Simulation summary

When magnesium cobaltite (space group No. 59) (-3.6% isotropic strain within the (100) plane) is calculated with PET-OMAD-S (machine-learned potential), the mean atomic volume is 9.0 Å³/atom. When CaMn2Zn3 intermetallic (space group No. 191) is calculated with PBE, the mean atomic volume is 17.9 Å³/atom. We ran vdW-DF-cx on Ta2WCo9 intermetallic (space group No. 160) (uniaxial strain ε = -0.75% along [0001]) and found that its mean atomic volume is 11.5 Å³/atom. We ran r2SCAN on lanthanum digermanide (space group No. 191) and found that its mean atomic volume is 24.2 Å³/atom.